Calculated properties

OH-terminated α-cristobalite SiO2(101) with 4.9 OH nm⁻² as single silanols, reaction O-H* + GaCl3 → O-GaCl2* + HCl (first ligand exchange), periodic cell with a 1.63 nm² cross section
functional: HSE06-D3(BJ)//r2SCAN+rVV10
remark: r2SCAN+rVV10 missed its lab check on barriers
transition-state energy above the adsorbed reactants: 0.86 eV
relative energy of the TS (separated reactants = 0): -0.47 eV
backward activation energy from the adsorbed product complex: 0.45 eV